Formula; Space group; Case; Method; Remark; Result
4H-silicon carbide; #186; substitutional N on the C site paired with substitutional Al on the Si site (N_C–Al_Si), lowest-energy configuration for each charge state; hybrid DFT (HSE06); not checked against measurements; "lowest principal value of the elastic dipole (positive if it expands the crystal) (charge 0) -0.3 eV; middle principal value of the elastic dipole (positive if it expands the crystal) (charge 0) 0.8 eV; highest principal value of the elastic dipole (positive if it expands the crystal) (charge 0) 1.6 eV"
m-hafnium oxide; -; substitutional Ca on the Hf site paired with substitutional C on the O site (Ca_Hf–C_O), lowest-energy configuration for each charge state; DFT (r2SCAN); "the pair may not be bound; the supercell may bias an open shell's anisotropy; not checked against measurements"; "lowest principal value of the elastic dipole (positive if it expands the crystal) (charge -3, Fermi level at the valence band top) 14.7 eV; middle principal value of the elastic dipole (positive if it expands the crystal) (charge -3, Fermi level at the valence band top) 20.3 eV; highest principal value of the elastic dipole (positive if it expands the crystal) (charge -3, Fermi level at the valence band top) 29.3 eV"
alpha-Al2O3; R-3c; Ca on Al's site next to Ca on Al's site, in its lowest form at each charge; DD-r2SCAN; "the supercell may bias an open shell's anisotropy; not checked against measurements"; "lowest principal value of the elastic dipole (positive if it expands the crystal) (charge -1, Fermi level at the valence band top) 23.6 eV; middle principal value of the elastic dipole (positive if it expands the crystal) (charge -1, Fermi level at the valence band top) 46.1 eV; highest principal value of the elastic dipole (positive if it expands the crystal) (charge -1, Fermi level at the valence band top) 54.0 eV"
silicon-I; -; interstitial N atom paired with a Se substitutional (N_i–Se_Si), lowest-energy configuration for each charge state; DFT (r2SCAN); -; "lowest principal value of the elastic dipole (positive if it expands the crystal) (charge +1, Fermi level at the valence band top) 2.8 eV; middle principal value of the elastic dipole (positive if it expands the crystal) (charge +1, Fermi level at the valence band top) 4.3 eV; highest principal value of the elastic dipole (positive if it expands the crystal) (charge +1, Fermi level at the valence band top) 20.4 eV"